{"compound": "clean (10-10) face of ZnO in the wurtzite structure", "system": "etch step CH3Cl(g) → CH3 (on 1 O) + Cl (on 2 Zn) (CH3Cl breaking its C-Cl bond), simulation box with 1.34 nm² in-plane area", "method": "r²SCAN+rVV10", "Cl-C distance at the transition state (a bond that the reaction breaks) [Å]": 2.27, "lower bound on the transition state's imaginary frequency [cm-1]": 495}
{"compound": "bare copper (110) facet", "system": "etch step CH3Cl(g) → CH3 (on 2 Cu) + Cl (on 2 Cu) (CH3Cl breaking its C-Cl bond), periodic surface cell, 1.08 nm² in area", "method": "r²SCAN+rVV10", "remark": "a structure isn't fully relaxed", "Cl-C distance at the transition state (a bond that the reaction breaks) [Å]": 2.31, "lower bound on the transition state's imaginary frequency [cm-1]": 422}
{"compound": "pristine NiSi(010) (Pnma, b < a, c)", "system": "etch step CCl4(g) → CCl2 (on 2 Ni) + 2 Cl (each on 1 Si), where the CCl2 is held only through its Cl, with no bond from its C to the surface (CCl4 breaking its C-Cl bond), periodic surface cell, 1.13 nm² in area", "method": "r²SCAN+rVV10", "remark": "the surface is metastable, as it has a lower form", "Cl-C distance at the transition state (a bond that the reaction breaks) [Å]": 1.87, "lower bound on the transition state's imaginary frequency [cm-1]": 96}
{"compound": "bare TiO2-terminated tetragonal SrTiO3(001)", "system": "etch step CH3Cl(g) → CH3 (on 1 O) + Cl (on 1 Ti) (CH3Cl breaking its C-Cl bond), periodic surface cell, 1.21 nm² in area", "method": "r²SCAN+rVV10", "Cl-C distance at the transition state (a bond that the reaction breaks) [Å]": 2.34, "lower bound on the transition state's imaginary frequency [cm-1]": 521}
{"compound": "bare aluminum (111) facet", "system": "etch step CCl4(g) → CCl3 (near the surface, with no covalent bond to it) + Cl (on 1 Al) (CCl4 breaking its C-Cl bond), periodic surface cell, 1.10 nm² in area", "method": "r²SCAN+rVV10", "Cl-C distance at the transition state (a bond that the reaction breaks) [Å]": 1.95, "lower bound on the transition state's imaginary frequency [cm-1]": 166}